DFT results

Formula	Case	Method	Remark	Result
hydroxylated ZrO2(-111) in the monoclinic phase, with 4.5 bridging OH/nm²	reaction O-H* + Hf(OtBu)4 → O-Hf(OtBu)3* + tBuOH (Hf(OtBu)4 = tetrakis(tert-butoxo)hafnium), in-plane cell area 1.33 nm², pressure of the gas 10 Pa	transition-state theory on ωB97M-V//r²SCAN+rVV10	r2SCAN+rVV10 missed its lab check on sticking probabilities; includes a rearrangement of the surface	Arrhenius activation energy Ea with the adsorbed state as initial state, T = 250 °C 0.58 eV; log10 of the surface reaction rate constant relative to the adsorbed state, k in s⁻¹, T = 250 °C 7.9
layered hexagonal (held flat) AlN with Sc on 16.7% of the cation sites, with the dopants filling adjacent basal planes in turn	stress-free, Al40Sc8N48 cell	r2SCAN meta-GGA	not checked against measurements	energy relative to the wurtzite-type (B4) structure 155.3 meV per formula unit
gas-phase electron-impact dissociative ionization e + ReS3 → ReS2⁺ + S + 2e	-	ωB97M-V//ωB97X-D3(BJ)	not checked against measurements; a ground state's spin is unsure	thermochemical threshold Eth(0 K) 13.25 eV
amorphous SiO2 with 4.1 OH per nm²	reaction O-H* + MoF6 → O-MoF5* + HF at a full inhibitor layer of butylphosphonic acid (bound by BuPO3H2 + OH* → PC4H10O3* + H2O; 3.4 per nm²), less one molecule per cell,, 1.45 nm² cell	r²SCAN+rVV10	an unconfirmed saddle; one patch of a glass that a learned potential made; the slab has a lower form	r‡(H–F) for the reacting atoms 1.04 angstrom; r‡(Mo–O) for the reacting atoms 2.04 angstrom; r‡(O–H) for the reacting atoms 1.34 angstrom; r‡(Mo–F) for the reacting atoms 2.25 angstrom
H2Se adsorbed on amorphous Al2O3 with 7.2 OH per nm²	coverage 0.90 per nm², intact	r²SCAN+rVV10	one small patch, and a learned potential made the glass; the surface is metastable, as it has a lower form	substrate deformation energy E_def,sub 0.04 eV; adsorbate strain energy (distortion/interaction analysis) 0.02 eV; adsorbate-surface interaction energy E_int at the adsorbed geometry -0.64 eV; nonlocal dispersion contribution to the adsorption energy -0.13 eV; ΔE_ZPE on adsorption 0.06 eV; maximum harmonic frequency of the adsorbate 2247 1/cm
Ru(acac)3 adsorbed on β-Si3N4(0001) with 6.0 NH2 and 6.0 NH per nm²	0.67 intact molecules per nm²	r²SCAN+rVV10	not checked against measurements	ΔE_ads (negative means binding) -1.00 eV
second transition state in the aqueous cleavage of the Sn-O bond of Sn(OH)3-OSn(OH)2CH3 (a cluster model of a tin-oxo resist) by HF2⁻	3 further explicit waters, etchant at 1 mol/L, a path on which the metal first binds the new group; at this point: Sn-O breaks	B3LYP-D4/C-PCM	-	Sn–O distance to the leaving group 2.937 angstrom; imaginary frequency magnitude 90 1/cm
clean Ru(0001) surface	reaction Hf(NEtMe)4 → C12H31HfN4* + H* (by C-H scission; Hf(NEtMe)4 = tetrakis(ethylmethylamido)hafnium) at a full inhibitor layer of butanal (bound by butanal → C4H7O* + ½ H2; 3.8 per nm²), 1.57 nm² surface unit cell	optB88-vdW//r²SCAN+rVV10	not checked against measurements; an unconfirmed saddle; the inhibitors move aside, over an unknown barrier	transition-state energy relative to the separated reactants 0.35 eV; barrier height measured from the adsorbed state 1.40 eV; change in transition-state energy on inhibition, inhibited minus uninhibited, most favourable site on each surface 2.98 eV
gaseous ZnCpCl	name: chloro(cyclopentadienyl)zinc	ωB97M-V//ωB97X-D3(BJ)	-	energy change of the cation on relaxation from the neutral geometry (with rearrangement) -0.55 eV
free pair of neutral oxygen and lanthanum atoms	spin-polarized (unrestricted), lowest state found	scalar-relativistic r²SCAN	-	⟨S²⟩ at 1.2 Å 0.75; ⟨S²⟩ at 1.3 Å 0.75; ⟨S²⟩ at 1.4 Å 0.75; ⟨S²⟩ at 1.5 Å 0.75
free pair of neutral tin and lanthanum atoms	in the lowest electronic state located	scalar-relativistic r²SCAN	-	highest occupied molecular orbital (HOMO) energy at r = 0.35 Å -3.39 eV; highest occupied molecular orbital (HOMO) energy at r = 0.4 Å -2.73 eV; highest occupied molecular orbital (HOMO) energy at r = 0.45 Å -3.07 eV; highest occupied molecular orbital (HOMO) energy at r = 0.5 Å -5.18 eV; highest occupied molecular orbital (HOMO) energy at r = 0.6 Å -4.95 eV; highest occupied molecular orbital (HOMO) energy at r = 0.7 Å -4.42 eV
clean Cu(111) surface	reaction [C2F3O2]* + HfCp(NMe2)3 → NMe2* + [C2F3O2]Hf(C5H5)(NMe2)2* (HfCp(NMe2)3 = (cyclopentadienyl)tris(dimethylamido)hafnium) at a full inhibitor layer of CF3COOH (bound by CF3COOH → C2O2F3* + ½ H2; 6.1 per nm²), less one molecule per cell,, 1.48 nm² surface unit cell	optB88-vdW//r²SCAN+rVV10	not checked against measurements	ΔEr for forming the adsorbed products from the non-interacting reactants -1.59 eV